Calculated properties

Ba4Co2AuZn [P-6m2], on the lattice of Ba4Rh2AuZn; PBEsol+DMFT; largest long-lived d-shell local moment in the paramagnetic state: 1.214 Bohr magnetons; maximum short-time (τ = 0) d-shell moment: 1.637 Bohr magnetons; quasiparticle mass renormalization: 2.027